r2SCAN-D4//ωB97X-D3(BJ) run on gas-phase dissociation ZrCpH3 → ZrCpH2 + H (remark: not checked against measurements) finished: bond dissociation energy (BDE) at 0 K = 3.02 eV